Formula  Symmetry  System  Functional  Remark  Substitution energy E_sub [eV]
CaCH2O3Cl  C2/m  Sc substituting for Ca, 1 in 4  PBEsol  -  0.9
Pt2Ni3  C2/m  iron-on-nickel substitution (Fe(Ni)) (site 1 of 2), 1 out of 18  MACE-MPA-0 (machine-learned potential)  -  -0.4
MgCdSn2O6  R3  indium-on-tin substitution (In(Sn)) (site 1 of 2), 1 out of 8  vdW-DF-cx  doubtful: it includes the strain energy of another functional's geometry  2.1
HfZrTi2O8  Pmm2  fluorine-on-oxygen substitution (F(O)) (site 4 of 8), 1 out of 16  SevenNet-l3i5 (machine-learned potential)  -  -0.2
TlGaSeTe  P-6m2  antimony-on-tellurium substitution (Sb(Te)), 1 out of 8  PET-OMat-S+D3(BJ) (machine-learned potential)  -  1.1
In3GaP4  R3m  germanium-on-gallium substitution (Ge(Ga)), 1 out of 4  PBE  -  1.2
Sn3Si3N8  P-6  bismuth-on-silicon substitution (Bi(Si)), 1 out of 6  LDA  doubtful: it includes the strain energy of another functional's geometry  6.7
BaSrTi2O6 (BST50)  P4mm  phosphorus-on-oxygen substitution (P(O)) (site 2 of 4), 1 out of 24  PBEsol  doubtful: it includes the strain energy of another functional's geometry  8.0
rock salt strontium selenide  Fm-3m  sulfur-on-selenium substitution (S(Se)), 1 out of 16  r²SCAN  -  -0.1
ScTiN2  Pmmn  Mg substituting for Ti, 1 in 8  PBE  -  1.6
TaWS2Se2  P-6m2  P substituting for S, 1 in 8  PET-OMAD-S (machine-learned potential)  doubtful: it includes the strain energy of another functional's geometry  1.3
beta-lead fluoride  -  silicon-on-lead substitution (Si(Pb)), 1 out of 8  LDA  doubtful: it includes the strain energy of another functional's geometry  1.4
SnGe3  P3m1  antimony-on-germanium substitution (Sb(Ge)) (next to 1 Ge and 3 Sn), 1 out of 27  PBEsol  -  0.5
In3GaN4  Pm  magnesium-on-gallium substitution (Mg(Ga)), 1 out of 4  LDA  -  0.7
B3P2As  Imm2  tin-on-arsenic substitution (Sn(As)), 1 out of 5  PBEsol  -  2.3
CoNi2S4  Fddd  bismuth-on-cobalt substitution (Bi(Co)), 1 out of 4  PET-OMat-S (machine-learned potential)  -  2.3
elpasolite (dipotassium sodium hexafluoroaluminate)  -  calcium-on-sodium substitution (Ca(Na)), 1 out of 4  PET-OMat-S (machine-learned potential)  -  -0.7
W2B (ditungsten boride)  I4/mcm  titanium-on-tungsten substitution (Ti(W)), biaxial ε_∥ = -2% on (001), doping level 1/16  BLYP  doubtful: it includes the strain energy of another functional's geometry  -1.2
PdAu  R-3m  platinum-on-gold substitution (Pt(Au)), 1 out of 16  PBE  doubtful: it includes the strain energy of another functional's geometry  0.4
Y3ScCu4  Im-3m  Sr substituting for Sc, 1 in 4  PBE  -  0.5
Ti2GeSi3  C2221  Al substituting for Ge, 1 in 4  SevenNet-l3i5 (machine-learned potential)  -  -0.1
scheelite lanthanum niobate  -  tin-on-niobium substitution (Sn(Nb)), 1 out of 4  SevenNet-l3i5 (machine-learned potential)  -  5.4
YScF6  Fm-3m  titanium-on-yttrium substitution (Ti(Y)), 1 out of 4  revPBE  doubtful: it includes the strain energy of another functional's geometry  3.8
alpha-lanthanum disulfide  P21/c  antimony-on-sulfur substitution (Sb(S)) (next to 5 La), 1 out of 16  PBEsol  -  3.8